{"formula": "LaMn2Rh3", "sg": "P6/mmm", "case": "neutral Mn vacancy, 36-atom cell, from the pure elements", "xc": "PET-OMat-S (machine-learned potential)", "ΔE_f [eV]": 0.92}
{"formula": "Sc3Sb2Te", "sg": "P63/mmc", "case": "neutral missing tellurium atom (V_Te), 48-atom cell, from the pure elements", "xc": "MS-B86bl", "remark": "doubtful: it includes the strain energy of another functional's geometry", "ΔE_f [eV]": 3.96}